First-principles data

r²SCAN run on ZrFeNiSi2 (I-4m2) finished: imaginary part of the interband dielectric function at 0.5 eV = 72, imaginary part of the interband dielectric function at 0.75 eV = 40, imaginary part of the interband dielectric function at 1 eV = 27, imaginary part of the interband dielectric function at 1.25 eV = 24, imaginary part of the interband dielectric function at 1.5 eV = 20, imaginary part of the interband dielectric function at 2 eV = 16
r²SCAN run on ScIrSi2 (Pnma) finished: number of 3d electrons per scandium atom in filled states = 2.0, EF-referenced center of mass of the occupied Sc 3d partial DOS = -2.75 eV, number of 5d electrons per iridium atom in filled states = 8.1, EF-referenced center of mass of the occupied Ir 5d partial DOS = -3.90 eV, number of 3p electrons per silicon atom in filled states = 2.9, EF-referenced center of mass of the occupied Si 3p partial DOS = -4.50 eV
r²SCAN run on CuZnS2 (#160) finished: reflectance at a wavelength of 450 nm = 8 %, reflectance at a wavelength of 550 nm = 3 %, reflectance at a wavelength of 633 nm = 32 %, reflectance at a wavelength of 650 nm = 48 %
r2SCAN+rVV10 run on Rb7Mn12Sb12 (C2/m) finished: avg. Bader charge (Rb) = 0.75 e, avg. Bader charge (Mn) = 0.67 e, avg. Bader charge (Sb) = -1.11 e
r²SCAN run on ScFeRh2Sb2 (#31) finished: DOS at the Fermi level (SOC included) = 0.33 per eV per atom
r²SCAN run on Nb2Pd (#129) finished: density of states at the Fermi level = 0.76 per eV per atom
r²SCAN run on Hf2Co3Si5 (#36) finished: (ρλ)_max (worst transport axis) = 115 ×10⁻¹⁶ Ω m²
r2SCAN+rVV10 run on La12Sn5S28 (#1) finished: energy above the convex hull = 25 meV/atom, energy of cohesion = 5.31 eV atom⁻¹, density ρ = 4.72 g cm⁻³, ΔHf (incl. SOC) = -1.878 eV atom⁻¹ [measured: La3Sn1.25S7 (alloy, hexagonal, P63): density = 4.775 g/cm³ (single crystal, calculated from X-ray cell)]
r²SCAN run on Ti2VZn2 (#12) finished: V quadrupolar coupling magnitude = 5.04 MHz, highest zero-field quadrupole resonance frequency of the V nuclei = 1.05 MHz, Vzz(Zn) = 3.81 ×10²¹ V/m², EFG asymmetry (Zn) = 0.74, Zn quadrupolar coupling magnitude = 11.3 MHz, highest zero-field quadrupole resonance frequency of the Zn nuclei = 3.11 MHz
r²SCAN run on Ho2Ni2Sn (#127) finished: Re εr at 633 nm wavelength = -2.6, imaginary relative permittivity (2nk) at 633 nm = 20
r²SCAN run on Y6Ge3Se2S (#12) finished: formation energy = -1.65 eV atom⁻¹
r²SCAN run on LaAs3O9 (Cmcm) finished: avg. Bader charge (La) = 2.30 e, avg. Bader charge (As) = 2.91 e, avg. Bader charge (O) = -1.23 e
r2SCAN shifted to the HSE06 gap run on SrSe2O5 (strontium diselenite) (#2) finished: direct-transition absorption onset at α = 1 × 10⁴ cm⁻¹ = 4.80 eV, calculated absorption onset relative to the band gap = 0.06 eV, direct-transition absorption onset at α = 10 × 10⁴ cm⁻¹ = 5.00 eV, α_dir(589 nm) = 0.00 per μm, maximum theoretical PV efficiency for a 0.5-micrometer-thick absorber (direct absorption only) = 0.0 %
r²SCAN run on Pd2In3 (#164) finished: elastic stiffness constant C11 = 157 GPa, elastic stiffness constant C12 = 80.0 GPa, elastic stiffness constant C13 = 70.3 GPa, elastic stiffness constant C33 = 204 GPa, elastic stiffness constant C44 = 42.5 GPa, elastic stiffness constant C14 = -1.7 GPa
r²SCAN run on LiRh (#187) finished: L* = 84, color coordinate a* = 1, yellowness (b*) = -3, C*ab = 3
r²SCAN run on Fe3Co4Al (#123) finished: number of 3d electrons per iron atom in filled states = 6.6, EF-referenced center of mass of the occupied Fe 3d partial DOS = -3.38 eV, number of 3d electrons per cobalt atom in filled states = 7.8, EF-referenced center of mass of the occupied Co 3d partial DOS = -2.56 eV, number of 3p electrons per aluminum atom in filled states = 2.8, EF-referenced center of mass of the occupied Al 3p partial DOS = -4.03 eV
r²SCAN run on Hf3Pd4In (#123) finished: number of 5p electrons per indium atom in filled states = 2.5, EF-referenced center of mass of the occupied In 5p partial DOS = -3.22 eV
HSE run on cubic thulium oxide (remark: 4f levels left out) finished: calculated direct gap Eg^dir = 5.65 eV [measured: band gap = 5.4 eV]
r²SCAN run on CsInF4·2H2O (#15) finished: energy separation between the two highest valence bands = 0.01 eV
r²SCAN run on Sr2Au4ZnGa3 (#115) finished: density of states at the Fermi level = 0.49 per eV per atom
r2SCAN+U run on YCoTeO6 (#163) finished: electron effective mass mn* (density of states) = 15 m_0, conduction-band effective DOS at 300 K = 1.5e+21 per cm³, energy of the next conduction band above the lowest one = 0.00 eV, effective mass of holes = 5.8 m_0, valence-band density-of-states effective mass = 15 m_0, 300 K effective density of valence-band states NV = 1.5e+21 per cm³
r²SCAN run on Ca2GaGe2 (#127) finished: nearest-neighbour Ge–Ge distance = 2.54 Å, Ga–Ge nearest-neighbor distance = 2.77 Å, Ca–Ge nearest-neighbor distance = 3.01 Å
r²SCAN run on Nb2VGe2 (#127) finished: Re εr at 633 nm wavelength = 0.12, imaginary relative permittivity (2nk) at 633 nm = 21
r²SCAN run on Ti4TaFe (#12) finished: number of 3d electrons per titanium atom in filled states = 2.9, EF-referenced center of mass of the occupied Ti 3d partial DOS = -1.59 eV, number of 5d electrons per tantalum atom in filled states = 4.1, EF-referenced center of mass of the occupied Ta 5d partial DOS = -1.93 eV, number of 3d electrons per iron atom in filled states = 6.9, EF-referenced center of mass of the occupied Fe 3d partial DOS = -1.97 eV